Simulation summary

At the HSE level, oxygen vacancy (V_O) in amorphous indium gallium oxide with In:Ga = 1:1 (E_F at the CBM, referenced to ½O2) (remark: a learned potential made the glass; not checked against measurements) shows a standard deviation across samples of the minimum formation energy plus long-range diffusion barrier, charge +2 of 0.23 eV.
At the rev-vdW-DF2//r²SCAN+rVV10 level, the reaction NH3(g) → NH2* + H* (dissociative adsorption) at two neighbouring atoms of a step's edge (bare Si and bare Si) on otherwise H-covered Si(001)-2×1 with unrebonded SB steps (4.73 nm² cell) (remark: not checked against measurements) shows an adsorption energy before reaction (negative if bound) of -1.52 eV and an energy change on going from the separated reactants to the product of -2.45 eV.
At the rev-vdW-DF2 on r²SCAN+rVV10 geometries level, one HCl molecule in amorphous SiO2 (low density) (closest guest–host pair H···O at 2.71 Å, in one cell's bottleneck, bounded by a ring of 9 Si plus 9 O and centred 2.72 Å from the nearest atom of the glass without the guest) (remark: not checked against measurements; the glass is a bond-switching model; the top is approximate, as no saddle converged) shows a permeation barrier (highest point on the lowest-barrier path through the glass, relative to the free gas) of -0.06 eV and a diffusion barrier (highest point on the lowest-barrier path through the glass, relative to the lowest-energy site) of 0.30 eV.
At the one-shot HSE06 on r²SCAN+rVV10 orbitals and geometries level, a free-standing (100) film of 6 cation layers cut from rutile (P42/mnm) TiO2 (2×2 cell, with 5 H2O taken up on each face per 54 Å² cell) (remark: not checked against measurements; some molecules are loosely bound and turn easily; sensitive to the arrangement of H) shows an ionisation energy change ΔIE from the bare film (bulk band-edge reference, two-face average) of -1.38 eV.
At the r²SCAN on r²SCAN+rVV10 geometries level, the reaction Si-N + HBr → Si-Br + H-N of one molecule with one Si-N bond in hydrogenated amorphous silicon carbonitride (a-SiCN:H, 39 at.% H, Si36N22C28H54 cell) (minimum over the sampled bonds of this type) (remark: the same calculation in r2SCAN+rVV10 missed its lab check on reaction energies; the glass is a bond-switching model) shows an energy change on reaction, starting from the free gas and the gas-free glass (negative when favoured) of -1.38 eV.
According to HSE, an O atom (bonded to 2 Hf at 2.05 Å and 1 Zr at 2.15 Å; 1.4 Å into the amorphous Hf0.5Zr0.5O2 from the interface) in a stack of amorphous Hf0.5Zr0.5O2 on amorphous SiO2 (remark: one small model of the interface) has a ground-state intrinsic atomic orbital charge q_IAO of O of -0.78 e.
At the ωB97M-V//ωB97X-D3(BJ) level, the gas-phase dissociation AlMe3(OH2)⁺ → AlMe3⁺ + H2O (remark: not checked against measurements) shows an energy of dissociation at 0 K of 1.50 eV.
At the ωB97X-D3(BJ) level, the reactant complex of the gas-phase protolysis Ir(MeCp)(cod) + HI → Ir(cod)I + MeCpH (singlet; MeCpH: 1-methylcyclopentadiene, cod: 1,5-cyclooctadiene) shows an Ir–C distance (bond broken in the reaction) of 2.20 Å, a MBO(Ir–C) for the bond broken during the reaction of 1.95, a H–I distance (bond broken in the reaction) of 1.64 Å, a MBO(H–I) for the bond broken during the reaction of 0.86, an Ir-I internuclear distance for the bond formed in going from reactants to products of 4.12 Å and an Ir-I MBO (bond formed on reaction) of 0.04.